Calculated properties

monoclinic La₂Rh₂Cu (space group C2/c)
functional: DFT (r2SCAN)
mean ε2 over 800–2500 nm (interband only, no Drude term): 32

rhombohedral InSnTe₂ (space group R3̄m)
functional: r2SCAN+rVV10
CIELAB lightness L*: 86
CIELAB a*: -4
b* value: 4
C* (CIELAB color): 6

monoclinic La₃AuC (space group C2/m)
functional: DFT (r2SCAN)
La 5d projected DOS at the Fermi level (states/eV per La atom): 0.61
La 4f projected DOS at the Fermi level (states/eV per La atom): 0.053
Au 5d projected DOS at the Fermi level (states/eV per Au atom): 0.042
C 2p projected DOS at the Fermi level (states/eV per C atom): 0.14

HfWCr4 (space group F-43m)
functional: DFT (r2SCAN)
interband ε2 at 3 eV: 23
interband ε2 at 5 eV: 10